| formula | space group | functional | formation energy from the elements [eV atom⁻¹] |
|---|---|---|---|
| Mn$_{4}$CuSn$_{2}$Sb$_{2}$ | P$\bar{6}$m2, #187 | r²SCAN | -0.09 |
| Ra2MnReO6 | P-6m2 | r²SCAN | -2.37 |